Computed values

DFT-r2SCAN predicts that Ba2CaNbSe6 [C2/m] has a theoretical bandgap energy of 0.00 eV.
DFT-PBEsol gives ordered Si0.75Ge0.25O2 [C2] a theoretical bandgap energy of 4.77 eV.
HISS predicts that Al2In4NP5 [Pm] has a theoretical bandgap energy of 0.83 eV.
TASK predicts that PbO2 [I41/amd] has a theoretical bandgap energy of 0.35 eV. As measured, PbO2 (β, P42/mnm) has an optical gap of 1.7 eV.